Calculated properties

With r2SCAN+rVV10 with HSE06 band edges, we obtain for R-3m CuRhO2(10-14) on F-43m SiGe(110) a valence offset (film less substrate) of -0.752 eV and a conduction offset (film less substrate) of 0.531 eV.
With r2SCAN+rVV10 with HSE06 band edges, we obtain for a film of Li2O(111) [Fm-3m] on AlNbO4(001) [C2/m] a valence offset (film less substrate) of 1.63 eV and a conduction offset (film less substrate) of 3.18 eV.
With r2SCAN+rVV10 with HSE06 band edges, we obtain for C2/c PrNbO4(010) on Fd-3m C(111) (remark: 4f levels left out) a valence offset (film less substrate) of -2.65 eV and a conduction offset (film less substrate) of -2.72 eV.
Calculations on a film of NaF(100) [Fm-3m] on Zn3Mo2O9(10-2) [P21/m] with r2SCAN+rVV10 with HSE06 band edges yield a valence offset (film less substrate) of -1.20 eV and a conduction offset (film less substrate) of 3.24 eV.